Simulation summary

Cu self-diffusion along the coincidence interface of Cu(111) with O-terminated α-Al2O3(0001), lattices matched 13:4 by surface cells, in-plane rotation 13.9°, Al2O3 lattice strained to fit by -4.2% and -4.2% by DFT (r2SCAN) (remark: this method missed its lab check; an idealized interface; may depend on the cell's width; not relaxed in its magnetic state) → formation energy of the Cu vacancy 0.60 eV, formation energy of the Cu self-interstitial 1.43 eV